SnSc4Sb3 [Pm-3m, no. 221], gap: HSE06, wavelength: 200, period: 100, width: 30, height: 150 | Meep, on r2SCAN | extinction ratio of the wire grid at 200 nm 20.1 dB | pass-axis transmittance of the wire grid at 200 nm 32 %